{"compound": "molecular O2 trapped interstitially in an amorphous In/Ga/Zn oxide, In:Ga:Zn = 4:2:3", "system": "at a site beside a void where it rests at charge -1 as a superoxide ion, with O bonded to Zn at 2.10 Å, Zn at 2.17 Å, and O bonded to Zn at 2.05 Å, Zn at 2.48 Å, Fermi level at the conduction band minimum, against O2 gas", "method": "HSE06", "remark": "a learned potential made the glass; not checked against measurements, and a related check on crystals missed; without dispersion; one site in one model; includes a lasting rearrangement of the glass", "formation energy in charge state -1 [eV]": 0.73}
{"compound": "interstitial chlorine in amorphous indium gallium zinc oxide (In:Ga:Zn = 2:1:2)", "system": "at a site where it rests at charge -1 as a chloride ion, with Cl bonded to Zn at 2.53 Å, In at 2.57 Å, Zn at 2.66 Å, Fermi level at the conduction band minimum, against ½Cl2", "method": "HISS", "remark": "a learned potential made the glass; not checked against measurements; one site in one model", "formation energy in charge state -1 [eV]": -0.98}
{"compound": "Mo((CH3)3CN)2(NH) adsorbed on Mo/N-terminated β-Mo2N(001)", "method": "RPBE//rev-vdW-DF2", "remark": "the same calculation in rev-vdW-DF2 missed its lab check", "E_form using solid Mo and CH4, NH3 and H2 gases as references [eV]": 7.00}
{"compound": "Nb2N", "space_group": "P-31m", "system": "neutral Nb vacancy", "method": "optB86b-vdW on r2SCAN geometries", "remark": "not checked against measurements", "E_f (bulk Nb reference) [eV]": 3.10}
{"compound": "W((CH3)3CN)(N(CH3)2)2 adsorbed on Si-terminated tetragonal WSi2(112)", "method": "rev-vdW-DF2", "remark": "this method missed its lab check", "E_form using solid W and CH4, NH3 and H2 gases as references [eV]": 4.04}
{"compound": "BBB* on Al-terminated θ-CuAl2(001)", "method": "RPBE//rev-vdW-DF2", "remark": "the same calculation in rev-vdW-DF2 missed its lab check", "formation energy ΔE_f with respect to gaseous BH3 and H2 [eV]": -1.06}
{"compound": "HCO adsorbed on (0001)-oriented Ru precovered with ethylbenzene at 1.3 × 10¹⁴ molecules/cm²", "system": "1.59 nm² cell, PhEt: ethylbenzene", "method": "optB88-vdW//rev-vdW-DF2", "remark": "the same calculation in rev-vdW-DF2 missed its lab check on clean surfaces; an adsorbed state may be short-lived", "formation energy taking CH4(g), H2O(g) and H2(g) as reference states [eV]": 0.94}
{"compound": "interstitial oxygen in amorphous indium gallium zinc oxide (In:Ga:Zn = 1:3:6)", "system": "at a site where it rests at charge 0 as a peroxide ion, with O bonded to Ga at 1.92 Å, Zn at 2.13 Å, Zn at 2.19 Å, and O bonded to Zn at 2.08 Å, Ga at 2.08 Å, Fermi level at the conduction band minimum, against ½O2", "method": "r2SCAN", "remark": "a learned potential made the glass; not checked against measurements, and a related check on crystals missed; one site in one model", "formation energy in charge state 0 [eV]": 0.80}
{"compound": "CHNH2 on Hf/N-terminated HfN(100)", "method": "r2SCAN+rVV10//rev-vdW-DF2", "remark": "the same calculation in rev-vdW-DF2 missed its lab check", "formation energy taking CH4(g), NH3(g) and H2(g) as reference states [eV]": 1.48}
{"compound": "N on O's site in amorphous In-Ga oxide (In:Ga = 1:1)", "system": "at an O site originally bonded to Ga at 2.02 Å, In at 2.09 Å, In at 2.17 Å, In at 2.33 Å, Fermi level at the conduction band minimum, against ½N2 and ½O2", "method": "DD-PBE0", "remark": "a learned potential made the glass; not checked against measurements, and a related check on crystals missed; a single hole may be bound too weakly; one site in one model", "formation energy in charge state 0 [eV]": 4.82}
{"compound": "vacant O site near the boundary between non-crystalline Al2O3 and non-crystalline InGaZn4O7", "system": "distance to interface 1 = 0.1 Å, in a-Al2O3, neighbors 2 × Al, 2 × Zn, E_F − E_VBM(a-InGaZn4O7) = 0, μ from the O2 molecule", "method": "r2SCAN", "remark": "one site in one model; a nearby site is lower; a lower state of another sort isn't counted; not converged with the cell's size; a lower structure may be missing; not checked against measurements", "defect formation energy in charge state +2 [eV]": 1.57}
{"compound": "CH2CHC on the (111) surface of iridium", "method": "rev-vdW-DF2", "remark": "this method missed its lab check", "formation energy ΔE_f with respect to gaseous CH4 and H2 [eV]": 2.30}
{"compound": "CH2C(O)CC(CH)O on the (110) surface of molybdenum", "method": "RPBE//rev-vdW-DF2", "remark": "the same calculation in rev-vdW-DF2 missed its lab check", "formation energy taking CH4(g), H2O(g) and H2(g) as reference states [eV]": 6.74}
{"compound": "AlH(acac)/Rh(111)", "system": "acac: acetylacetonate", "method": "optB88-vdW//rev-vdW-DF2", "remark": "the same calculation in rev-vdW-DF2 missed its lab check", "E_form using solid Al and CH4, H2O and H2 gases as references [eV]": 0.91}
{"compound": "interstitial fluorine in amorphous indium gallium zinc oxide (In:Ga:Zn = 1:3:2)", "system": "site of a twofold-coordinated fluoride anion at charge -1, F–Ga and F–In distances of 2.04 and 2.24 Å respectively, Fermi energy at the conduction band edge, with respect to ½F2", "method": "HSE06", "remark": "a learned potential made the glass; not checked against measurements; one site in one model", "formation energy in charge state -1 [eV]": -3.56}
{"compound": "AlCpCl adsorbed on Al-terminated Al3Ta(110)", "method": "rev-vdW-DF2", "remark": "this method missed its lab check", "E_form using solid Al and CH4, HCl and H2 gases as references [eV]": 3.30}